compound  space group  case  method  calculated E_g (direct) [eV]
TiSn2S6  -  sheet  revPBE  1.002
ordered Ge₂.₅Si₀.₅N₄  No. 6  (001)-plane biaxial strain: -3.6%  DFT-HSE06  4.222
Al₆PAs₅  No. 156  -  DFT (LDA)  1.962
Sn₂Si₅Ge₇  No. 44  Imm2-ordered, unlike-pair fraction 48%  DFT-PBE  0.428